Ta3Al2C (P4132), Sn substituting for Al, 1 in 8 | PET-OMAD-S (machine-learned potential) | substitution energy: 0.93 eV
In3Al3As4Sb2 (P2), Cd substitutional on In (next to 2 As and 2 Sb), substitution level 1/6 | PET-MAD-S 1.6 (machine-learned potential) | substitution energy: 0.52 eV
CaPdBN (P4/nmm), Ba substitutional on Ca, substitution level 1/16 | DFT-HSE06 (remark: doubtful: it includes the strain energy of another functional's geometry) | substitution energy: 1.08 eV
wolfram (W), Ta on a lattice site, substitution level 1/32 | DFT-HSE06 (remark: doubtful: it includes the strain energy of another functional's geometry) | substitution energy: -0.64 eV
Ti2AgCu3 (P3m1), Pd substitutional on Ag, substitution level 1/9 | optPBE-vdW (remark: doubtful: it includes the strain energy of another functional's geometry) | substitution energy: -0.82 eV
Y2Ir4NiGa3 (C222), Fe substituting for Ir (site 1 of 3), 1 in 12 | DFT-PBEsol | substitution energy: 0.77 eV
SrSb2 (P21/m), La substitutional on Sr, substitution level 1/8 | DFT-r2SCAN (remark: doubtful: it includes the strain energy of another functional's geometry) | substitution energy: -0.25 eV
Nb3Au2 (I4/mmm), Ru substitutional on Nb (next to 2 Au and 12 Nb), substitution level 1/15 | r²SCAN+SOC | substitution energy: 0.18 eV
Y4InS2 (P21/m), Sn substituting for In, 1 in 4 | DFT (LDA) (remark: doubtful: it includes the strain energy of another functional's geometry) | substitution energy: -0.58 eV
Cd3Zn3Se2Te4 (P3m1), Mn substitutional on Zn (site 2 of 3), substitution level 1/9 | r²SCAN+rVV10 (remark: doubtful: it includes the strain energy of another functional's geometry) | substitution energy: -0.07 eV
RbRuCl6 (R-3m), F substitutional on Cl, substitution level 1/24 | optB88-vdW (remark: doubtful: it includes the strain energy of another functional's geometry) | substitution energy: -1.41 eV
KLa2TaO6 (R3), Mo substituting for Ta, 1 in 4 | DFT-PBEsol | substitution energy: 3.90 eV